Within r²SCAN on HSE06 geometries, the B vacancy in cubic BN (charge 0, spin 3/2, about Td symmetry, nucleus: B with 4 N at 1.56 Å, 2.88 Å from the atom with the most spin, mean of 12 alike) (remark: in a test radical the isotropic part was over 25% off the all-electron value) is found to have an isotropic ¹¹B hyperfine coupling a of -0.98 MHz and an axial ¹¹B hyperfine coupling b (A∥ = a + 2b) of 0.30 MHz.

B on Si's site next to interstitial C in 4H-SiC (P63mc) (4H polytype, charge 0, spin 1/2, on the hexagonal site of Si, about Cs symmetry, nucleus: B with 3 C at 1.46 to 1.58 Å, part of the defect, 1.46 Å from the atom with the most spin) was studied in DFT-HSE06 (remark: in a test radical the isotropic part was over 25% off the all-electron value), where its isotropic ¹¹B hyperfine coupling a equals -24.6 MHz and its axial ¹¹B hyperfine coupling b (A∥ = a + 2b) equals -1.63 MHz.

A pair made of a B dopant on a Si site and a Mg dopant on a Si site in α-quartz SiO2 (charge 0, spin 1/2, about C1 symmetry, nucleus: B with 3 O at 1.35 to 1.38 Å, part of the defect, 3.04 Å from the atom with the most spin) was studied in r²SCAN on HSE06 geometries (remark: in a test radical the isotropic part was over 25% off the all-electron value), where its isotropic ¹¹B hyperfine coupling a equals -0.10 MHz and its axial ¹¹B hyperfine coupling b (A∥ = a + 2b) equals 0.69 MHz.

A B dopant on a Si site in sinoite (Si2N2O) (charge +1, spin 1, about C1 symmetry, nucleus: B with 1 O at 1.42 Å and 3 N at 1.53 to 1.65 Å, part of the defect, 1.63 Å from the atom with the most spin) was studied in DD-PBE0 on HSE06 geometries, where its isotropic ¹¹B hyperfine coupling a equals -16.6 MHz, its axial ¹¹B hyperfine coupling b (A∥ = a + 2b) equals 0.96 MHz, its quadrupole coupling eQVzz/h of ¹¹B equals -1.14 MHz and its net spin on the atom (in its Voronoi cell) equals -0.024 electrons.